Computed values

Task: estimate the DFT (PBE) result for tetragonal Sc6SnB2Sb (space group P4/mmm, #123).
Answer: calculated E_gap 0.00 eV

Q: What does r2SCAN meta-GGA give for trigonal Cs2PdC2 (space group P-3m1, #164)?
A: The calculated E_gap is 1.84 eV.